## amorphous InGaZnO₄ with a low mass density of 5.53 g cm⁻³, 24 Ga atoms, defect-free quenched configuration #1
r2SCAN results
remark: not checked against measurements; a learned potential made the glass
initial-state ΔBE(Ga 1s), avg. of the 20 atoms bonded to 4 O vs. avg. of all Ga: -0.02 eV
initial-state ΔBE(Ga 1s), avg. of the 4 atoms bonded to 5 O vs. avg. of all Ga: 0.10 eV